According to PBEsol+SOC, OsAl2B2 (P4/mbm) has a calculated electronic band gap of 0.0 eV.

At the r²SCAN+rVV10 level, Ta6FeBi2 (P-62m, no. 189) shows a calculated electronic band gap of 0.0 eV.